LaAu2ZnSn (space group F222) was studied in DFT (PBEsol), where its volume equals 21.9 Å³/atom.
Within PET-OMat-S (machine-learned potential), As3P5Re2 (space group P1, no. 1) is found to have a formation energy of -0.13 eV/atom.
BeCd2Zn5Te8 (beryllium cadmium zinc telluride) (space group R3m, no. 160) was studied in DFT (r2SCAN), where its lowest optical phonon at the zone centre (negative if imaginary) equals 18.65 cm⁻¹.
intermetallic PtAlSn (space group F-43m, no. 216) was studied in DFT (PBEsol), where its density of states within about 0.2 eV of the Fermi level equals 0.354 states/eV per atom, its mean Fermi velocity equals 9.572 10⁵ m/s, its shear modulus (Hill average) equals 36.01 GPa, its Young's modulus (Hill average) equals 98.63 GPa, its elastic constant C11 equals 169.0 GPa and its elastic constant C12 equals 104.2 GPa.
Within HSE12s, intermetallic Rh2PtCu2Al3 (space group Cmm2, no. 35) is found to have a volume of 13.4 Å³/atom.
In2SnSe5 (indium tin selenide) (space group P1, no. 1) was studied in PET-MAD-S 1.6 (machine-learned potential), where its volume equals 33.4 Å³/atom.
CaCu2Sn2 (space group C2/m) (-0.5% uniaxial strain along [001]) was studied in DFT (r2SCAN), where its density of states within about 0.2 eV of the Fermi level equals 0.355 states/eV per atom, its energy relative to the unstrained cell equals 0.171 meV/atom and its uniaxial stress, positive in tension equals -0.496 GPa.
Within MGGAC, AuSbSe2 (space group R-3m, no. 166) is found to have an electron effective mass of 0.25 m_e.
paramontroseite vanadium(IV) oxide (-1% equibiaxial strain in (001)) was studied in DFT (r2SCAN) (remark: without LO-TO splitting), where its highest zone-center phonon equals 620 cm-1. Experimentally, unstrained VO2 (low-temperature phase, P21/c) has a highest zone-centre phonon of 710 cm⁻¹ (infrared-active, E perpendicular to a_m, infrared spectroscopy).
KLiS (potassium lithium sulfide) (space group P-6m2, no. 187) was studied in G0W0+BSE, where its refractive index at 589 nm with excitons equals 1.949.
CdHgZn3Se5 (cadmium mercury zinc selenide) (space group Imm2, no. 44) was studied in DD-RSH-CAM, where its calculated band gap equals 1.81 eV.
Within LAK, BiInO3 (space group Pmc21) is found to have a calculated band gap of 2.80 eV.